Simulation summary

Task: estimate the hybrid DFT (HSE06) result for N on O's site next to a vacancy of O in beta-Ga2O3 (C2/m) (charge 0, spin 1/2, on the O site with 3 Ga at a mean 1.91 Å and the O site with 4 Ga at a mean 2.01 Å, about Cs symmetry, nucleus: O with 4 Ga at 1.88 to 2.07 Å, 1.88 Å from the atom with the most spin) (remark: this charge is never the stable one).
Answer: isotropic ¹⁷O hyperfine coupling a -39.0 MHz, axial ¹⁷O hyperfine coupling b (A∥ = a + 2b) -7.08 MHz, quadrupole coupling eQVzz/h of ¹⁷O -2.41 MHz, field-gradient asymmetry η 0.06, net spin on the atom (in its Voronoi cell) 0.043 electrons and net s spin on the atom (in its PAW sphere) 0.005 electrons

Task: estimate the r²SCAN on HSE06 geometries result for Se on O's site in alpha-quartz SiO2 (P3221) (charge +1, spin 1/2, about C1 symmetry, nucleus: O with 2 Si at 1.62 Å, 3.12 Å from the atom with the most spin) (remark: in a test radical the isotropic part was over 25% off the all-electron value).
Answer: isotropic ¹⁷O hyperfine coupling a -15.1 MHz and axial ¹⁷O hyperfine coupling b (A∥ = a + 2b) -4.80 MHz

Task: estimate the r²SCAN on HSE06 geometries result for the hydrogen–hydrogen complex (H_i–H_i) in hexagonal lanthana (P-3m1) (charge -1, spin 1/2, about C2 symmetry, nucleus: O with 4 La at 2.36 to 2.45 Å and 1 H at 2.46 Å, 2.46 Å from the atom with the most spin, mean of 2 alike) (remark: this charge is never the stable one; in a test radical the isotropic part was over 25% off the all-electron value).
Answer: isotropic ¹⁷O hyperfine coupling a -14.3 MHz and axial ¹⁷O hyperfine coupling b (A∥ = a + 2b) -10.1 MHz

Task: estimate the DD-PBE0 on HSE06 geometries result for Cu on Hf's site in HfZrO4 (Pc) (polar orthorhombic phase, Hf and Zr in alternate (001) planes, charge -2, spin 1/2, about C1 symmetry, nucleus: O with 1 Cu at 1.99 Å, 1 Hf at 2.08 Å and 1 Zr at 2.09 Å, 1.99 Å from the atom with the most spin, mean of 2 alike).
Answer: isotropic ¹⁷O hyperfine coupling a -39.6 MHz, axial ¹⁷O hyperfine coupling b (A∥ = a + 2b) -11.4 MHz and net spin on the atom (in its Voronoi cell) 0.065 electrons

Task: estimate the PBEsol on HSE06 geometries result for interstitial C in alpha-Al2O3 (R-3c) (charge +1, spin 1/2, about C1 symmetry, nucleus: O with 4 Al at 1.86 to 1.91 Å, 2.36 Å from the atom with the most spin) (remark: this charge is never the stable one).
Answer: isotropic ¹⁷O hyperfine coupling a -12.5 MHz, axial ¹⁷O hyperfine coupling b (A∥ = a + 2b) -3.90 MHz and net spin on the atom (in its Voronoi cell) 0.023 electrons

Task: estimate the DD-PBE0 on HSE06 geometries result for an interstitial nickel atom in monoclinic hafnia (charge +1, spin 1/2, about Ci symmetry, nucleus: O with 4 Hf at 2.14 to 2.28 Å, 2.68 Å from the atom with the most spin, mean of 2 alike).
Answer: isotropic ¹⁷O hyperfine coupling a 3.48 MHz, axial ¹⁷O hyperfine coupling b (A∥ = a + 2b) -0.25 MHz, quadrupole coupling eQVzz/h of ¹⁷O -0.91 MHz and net spin on the atom (in its Voronoi cell) -0.005 electrons

Q: What does PBEsol on HSE06 geometries give for the vacancy–copper complex (V_Zn–Cu_Zn) in wurtzite zinc(II) oxide (charge -2, spin 1/2, about Cs symmetry, nucleus: O with 1 Cu at 1.82 Å and 2 Zn at 1.88 Å, 1.82 Å from the atom with the most spin)?
A: The isotropic ¹⁷O hyperfine coupling a is -13.6 MHz, the axial ¹⁷O hyperfine coupling b (A∥ = a + 2b) is -29.0 MHz, the quadrupole coupling eQVzz/h of ¹⁷O is 3.70 MHz and the net spin on the atom (in its Voronoi cell) is 0.187 electrons.

Q: What does hybrid DFT (HSE06) give for an aluminum substitutional on zirconium in monoclinic zirconium dioxide (charge +1, spin 1, about C1 symmetry, nucleus: O with 1 Al at 2.00 Å and 3 Zr at 2.13 to 2.36 Å, 2.89 Å from the atom with the most spin) (remark: a lower, rearranged state exists)?
A: The isotropic ¹⁷O hyperfine coupling a is -3.24 MHz, the axial ¹⁷O hyperfine coupling b (A∥ = a + 2b) is -3.10 MHz, the quadrupole coupling eQVzz/h of ¹⁷O is -1.34 MHz, the field-gradient asymmetry η is 0.81, the net spin on the atom (in its Voronoi cell) is 0.043 electrons and the net s spin on the atom (in its PAW sphere) is 0.001 electrons.